Computed values

Crystal & Case & Method & Remark & Energy relative to rutile [meV per formula unit] \\
\hline
anatase-phase TiO$_{2}$ in which 1 Sc and 1 Sb replace Ti atoms in a cell of 8 formula units & fully optimized lattice, most stable atomic arrangement found & DFT (PBEsol) & the same calculation in r2SCAN+rVV10 missed its lab check; these methods wrongly put other TiO2 phases below rutile & -15.5 \\